First-principles data

1. cubic SrTiO3 (110)/orthorhombic HfGeTe4 (010): r2SCAN+rVV10 with HSE06 band edges barrier height for holes going from SrTiO3 to HfGeTe4 -2.35 eV, barrier height for electrons going from HfGeTe4 to SrTiO3 0.33 eV
2. I4/mmm Ca4Bi2O(001) on I4/mmm Ba2ZnN2(001): r2SCAN+rVV10 with HSE06 band edges barrier height for holes going from Ca4Bi2O to Ba2ZnN2 1.31 eV, barrier height for electrons going from Ba2ZnN2 to Ca4Bi2O 1.05 eV
3. rhombohedral GaBO3 (10-14)/monoclinic CaTiSiO5 (100): r2SCAN+rVV10 with HSE06 band edges barrier height for holes going from GaBO3 to CaTiSiO5 0.05 eV, barrier height for electrons going from CaTiSiO5 to GaBO3 1.62 eV
4. trigonal Ge2Sb2Te5 (0001)/rhombohedral KPrS2 (0001): r2SCAN+rVV10 with HSE06 band edges (remark: 4f levels left out) barrier height for holes going from Ge2Sb2Te5 to KPrS2 -0.24 eV, barrier height for electrons going from KPrS2 to Ge2Sb2Te5 -2.99 eV
5. trigonal SrZn2As2 (0001)/cubic GeTe (111): r2SCAN+rVV10 with HSE06 band edges barrier height for holes going from SrZn2As2 to GeTe -0.18 eV, barrier height for electrons going from GeTe to SrZn2As2 0.63 eV
6. I-42d MgGeP2(110) on P21/c Sr2B2O5(001): r2SCAN+rVV10 with HSE06 band edges barrier height for holes going from MgGeP2 to Sr2B2O5 3.57 eV, barrier height for electrons going from Sr2B2O5 to MgGeP2 -0.51 eV
7. monoclinic Y2GeO5 (20-1)/cubic GaP (110): r2SCAN+rVV10 with HSE06 band edges barrier height for holes going from Y2GeO5 to GaP -2.46 eV, barrier height for electrons going from GaP to Y2GeO5 1.19 eV
8. P63/mmc MoSe2(0001) on P-4m2 AlInAs2(112) [zincblende (110)]: r2SCAN+rVV10 with HSE06 band edges barrier height for holes going from MoSe2 to AlInAs2 -0.08 eV, barrier height for electrons going from AlInAs2 to MoSe2 -0.07 eV
9. cubic CdS (110)/tetragonal InGaP2 (112) [zincblende (110)], coincidence cell 2: DFT-HSE06 (remark: not checked against measurements) barrier height for holes going from CdS to InGaP2 -1.01 eV, barrier height for electrons going from InGaP2 to CdS -0.69 eV
10. P63/m Si3N4(10-10) on Pnma NdRhO3(001): r2SCAN+rVV10 with HSE06 band edges (remark: 4f levels left out) barrier height for holes going from Si3N4 to NdRhO3 -0.44 eV, barrier height for electrons going from NdRhO3 to Si3N4 3.09 eV
11. orthorhombic Zn2SnO4 (011) [spinel (111)]/orthorhombic Ge2ON2 (100): r2SCAN+rVV10 with HSE06 band edges barrier height for holes going from Zn2SnO4 to Ge2ON2 0.27 eV, barrier height for electrons going from Ge2ON2 to Zn2SnO4 -1.38 eV
12. F-43m GaP(110) on F-43m GaAs(110): r2SCAN+rVV10 with HSE06 band edges barrier height for holes going from GaP to GaAs -0.59 eV, barrier height for electrons going from GaAs to GaP 0.31 eV
13. pyrochlore La2Zr2O7 (110)/tetragonal CuInS2 (110): r2SCAN+rVV10 with HSE06 band edges barrier height for holes going from La2Zr2O7 to CuInS2 -2.32 eV, barrier height for electrons going from CuInS2 to La2Zr2O7 2.03 eV
14. cubic CuBr (110)/hexagonal SrAgP (10-10): r2SCAN+rVV10 with HSE06 band edges barrier height for holes going from CuBr to SrAgP -1.08 eV, barrier height for electrons going from SrAgP to CuBr 0.16 eV
15. pyrochlore La2Zr2O7 (110)/rhombohedral PrAlO3 (10-14): r2SCAN+rVV10 with HSE06 band edges (remark: 4f levels left out) barrier height for holes going from La2Zr2O7 to PrAlO3 0.53 eV, barrier height for electrons going from PrAlO3 to La2Zr2O7 0.64 eV
16. cubic K2PtCl6 (100)/wurtz-stannite Cu2CdSiSe4 (110): r2SCAN+rVV10 with HSE06 band edges barrier height for holes going from K2PtCl6 to Cu2CdSiSe4 -2.22 eV, barrier height for electrons going from Cu2CdSiSe4 to K2PtCl6 -0.87 eV